Formula	Space group	Functional	Remark	Result
Sc4BiAs2	No. 63	r²SCAN	-	magnitude of the As quadrupole coupling constant 15.7 MHz; highest NQR transition frequency for As 7.91 MHz
TaFe2Ni9	P4/mmm	r²SCAN	-	zz component of the Ta electric-field-gradient tensor in its principal axis system 1.10 ×10²¹ V/m²; electric field gradient asymmetry η at the tantalum nucleus 0.00; magnitude of the Ta quadrupole coupling constant 84.5 MHz; highest NQR transition frequency for Ta 18.1 MHz; zz component of the Fe electric-field-gradient tensor in its principal axis system -0.23 ×10²¹ V/m²; electric field gradient asymmetry η at the iron nucleus 0.00
TiTe	I41md	r²SCAN	-	reflectivity at 450 nm 49 %; reflectivity at 550 nm 44 %; reflectivity at 633 nm 40 %; reflectivity at 650 nm 41 %
Sr2LaPaO6	No. 14	r²SCAN	-	mean Bader atomic volume of strontium 17.4 Å³; mean Bader atomic volume of lanthanum 18.7 Å³; mean Bader atomic volume of protactinium 15.7 Å³; mean Bader atomic volume of oxygen 16.1 Å³
Hf3Ti3Sn	P63/m	r²SCAN	-	ΔEf -0.12 eV per atom
Ta4Cr9	R-3m	r²SCAN	-	calculated electronic band gap Eg with SOC included 0.00 eV
K2Pt(IO3)6	R-3	r²SCAN	-	K 3p PDOS per atom integrated over occupied states 6.0; occupied K 3p band centre relative to the VBM -11.07 eV; Pt 5d PDOS per atom integrated over occupied states 7.6; occupied Pt 5d band centre relative to the VBM -3.32 eV; I 5p PDOS per atom integrated over occupied states 2.2; occupied I 5p band centre relative to the VBM -5.26 eV
AgBSe2	No. 12	r²SCAN+rVV10	-	bulk modulus B 18 GPa
BaSrSn3	No. 63	r²SCAN	-	volume per atom 36.1 Å³/atom
La3Ru2Pd2Ge4	No. 71	r²SCAN	-	C_abs/V of a small sphere in water (400–700 nm) 16 μm²/μm³; C_abs/V of a small sphere in water (700–1350 nm) 7.0 μm²/μm³
SmIr2P2	No. 129	r²SCAN	metallic, and in good metals electrons carry most of the heat	B/G ratio 2.33; speed of longitudinal sound waves 5.08 km s⁻¹; transverse speed of sound 2.65 km s⁻¹; Debye velocity 2.97 km s⁻¹; TD 348 K; lower limit of lattice thermal conductivity 0.90 W m-1 K-1
LiMgBeH5	No. 15	HSE06	-	calculated bandgap 4.92 eV